When Pd4Au5 in I4/mmm is calculated with r²SCAN+D3(BJ)-ATM, the average DOS within approximately ±0.2 eV of the Fermi level is 0.462 states/eV per atom.
We ran v2-sregTM on the (001) face of monoclinic La3Au2Si4 in C2/m, no. 12 (8.3 Å slab) and found that its average DOS within approximately ±0.2 eV of the Fermi level is 0.668 states/eV per atom.
We ran DFT (r2SCAN) on the (11-20) surface of TaGe2 in P6222 (6.6 Å film) and found that its average DOS within approximately ±0.2 eV of the Fermi level is 0.451 states/eV per atom.
We ran DFT (PBEsol) on the (100) face of tetragonal ScPd5Ag2 in I4/mmm, no. 139 (9.9 Å slab) and found that its average DOS within approximately ±0.2 eV of the Fermi level is 0.549 states/eV per atom.
When a slab cut parallel to the (010) plane of Hf2TiIrO8 (t_film ≈ 10 Å, surface ∥ parent {110}_tet) is calculated with TM, the average DOS within approximately ±0.2 eV of the Fermi level is 0.235 states/eV per atom, the spin polarisation of the electronic states near the Fermi level is -79.94 % and the maximum local spin moment is 0.834 Bohr magnetons.
When a slab cut parallel to the (110) plane of TiNiGe (thickness ≈ 8 Å, indices referred to the ordered cell, Sn substituted for the outermost Ge) is calculated with DFT (PBEsol), the average DOS within approximately ±0.2 eV of the Fermi level is 0.687 states/eV per atom.
When a (100) film of Hf5In2 (about 13 Å thick ({211} on the underlying cubic axes), with Zr for the outermost Hf) is calculated with DFT (r2SCAN), the average DOS within approximately ±0.2 eV of the Fermi level is 1.044 states/eV per atom.
When the (110) face of L21 PrAu2In (5.0 Å slab) is calculated with LDA+U (remark: doubtful: the cells may be in different spin or electronic states, so their differences needn't come from the stated change), the average DOS within approximately ±0.2 eV of the Fermi level is 0.606 states/eV per atom, the spin polarisation of the electronic states near the Fermi level is 4.22 % and the maximum local spin moment is 1.984 Bohr magnetons.
When the (0001) surface of Ir3Rh in P63/mmc (11.0 Å film) is calculated with DFT (PBEsol), the average DOS within approximately ±0.2 eV of the Fermi level is 1.345 states/eV per atom.
When the (100) surface of HfGeTe in P4/nmm (9.6 Å film) is calculated with DFT (PBEsol), the average DOS within approximately ±0.2 eV of the Fermi level is 0.324 states/eV per atom.
When the (100) face of tetragonal YNbSn in P4/nmm, no. 129 (4.2 Å slab) is calculated with hybrid DFT (HSE06) (remark: doubtful), the average DOS within approximately ±0.2 eV of the Fermi level is 0.966 states/eV per atom.
When the (001) face of cubic BaPdSn in P213, no. 198 (7.1 Å slab) is calculated with DFT (PBEsol), the average DOS within approximately ±0.2 eV of the Fermi level is 0.793 states/eV per atom.
When monoclinic SrRh2Bi2 in P21/m, no. 11 is calculated with DFT (r2SCAN), the average DOS within approximately ±0.2 eV of the Fermi level is 0.585 states/eV per atom.
When the (101) face of tetragonal FeNi5 in P4/mmm, no. 123 (11.9 Å slab) is calculated with DFT (r2SCAN), the average DOS within approximately ±0.2 eV of the Fermi level is 0.946 states/eV per atom, the spin polarisation of the electronic states near the Fermi level is -69.04 % and the maximum local spin moment is 3.161 Bohr magnetons.
We ran DFT (PBEsol) on the (10-10) face of hexagonal TaNiGa in P-62m, no. 189 (16.3 Å slab) and found that its average DOS within approximately ±0.2 eV of the Fermi level is 0.714 states/eV per atom.
When a slab cut parallel to the (110) plane of YPd2Sn (approx. thickness 7 Å, Au instead of the outermost Pd) is calculated with hybrid DFT (HSE06), the average DOS within approximately ±0.2 eV of the Fermi level is 0.330 states/eV per atom.